Calculated properties

## InGaZnO4 (R3m), Hg substituting for Ga, 1 in 4
r²SCAN+rVV10 results
maximum local spin moment: 0.241 μB

## Ga2AlAs3 (Imm2), neutral Ga vacancy, 30-atom cell, from the pure elements
LDA results
remark: doubtful: it includes the strain energy of another functional's geometry
energy of formation: 3.77 eV

## SiGeN2O (Cc, monoclinic)
WC results
remark: doubtful: it includes the strain energy of another functional's geometry
ΔE_f: -1.12 eV atom⁻¹

## ordered In0.25Al0.75N (P3m1, trigonal)
SCAN results
computed max. energy gap near E_F: 1.684 eV
computed HOMO-LUMO gap: 1.684 eV